Calculated properties

formula & symmetry & case & theory & result \\
\hline
Pt6ZnMg & Fm-3m, cubic & - & HSE & DOS near E_F (about ±0.4 eV) 0.637 states/eV per atom; ω_max(Γ) of the simulation cell 284.6 1/cm; mixing energy relative to MgPt3 and ZnPt3 in the Pm-3m structure 1.957 meV atom⁻¹ \\
CuNi4Pt5 & P4/mmm, tetragonal & Ga substitutional on Pt (site 1 of 3), 20% Ga & OFR2 & DOS near E_F (about ±0.4 eV) 0.978 states/eV per atom; spin polarization P close to the Fermi level -28.87 %; net spin magnetization integrated over the cell 2.903 μ_B; maximum site-projected spin moment 0.859 μ_B \\
Al12WNb2Ti & Cmm2, orthorhombic & neutral interstitial H, 48-atom cell & HSE & DOS near E_F (about ±0.4 eV) 0.126 states/eV per atom \\
Sn2Ga3NiY3 & P31m, trigonal & neutral missing Sn atom, 27-atom cell & GGA-PBEsol & DOS near E_F (about ±0.4 eV) 0.492 states/eV per atom \\